Simulation summary

r2SCAN run on Ta [Im-3m], freestanding 0.94 nm thick membrane with (110) surface orientation, made, 4 ML thick finished: relaxed interlayer spacing (layers 1 and 2 from the top) = 2.227 Å, relaxed interlayer spacing (layers 2 and 3 from the top) = 2.340 Å, relaxed interlayer spacing (layers 3 and 4 from the top) = 2.227 Å
r2SCAN run on Rh [Fm-3m], free-standing 0.66 nm thick (111) film, 3 atomic layers, with 8 Cl atoms/nm² adsorbed in an ordered layer on the top face finished: relaxed interlayer spacing (layers 1 and 2 from the top) = 2.140 Å, relaxed interlayer spacing (layers 2 and 3 from the top) = 2.155 Å
r2SCAN run on TiSi2 [Fddd], freestanding 2.98 nm thick membrane with (001) surface orientation, made, a < b < c setting, 14 atomic planes finished: relaxed interlayer spacing (layers 1 and 2 from the top) = 2.120 Å, relaxed interlayer spacing (layers 2 and 3 from the top) = 2.142 Å, relaxed interlayer spacing (layers 3 and 4 from the top) = 2.124 Å
r2SCAN run on CoSi2 [Fm-3m], freestanding 1.24 nm thick membrane with (100) surface orientation, made, 9-atomic-layer slab, Si termination on both surfaces, ordered H overlayer adsorbed on the upper one at a coverage of 7.1 atoms/nm² finished: relaxed interlayer spacing (layers 1 and 2 from the top) = 1.261 Å, relaxed interlayer spacing (layers 2 and 3 from the top) = 1.382 Å, relaxed interlayer spacing (layers 3 and 4 from the top) = 1.310 Å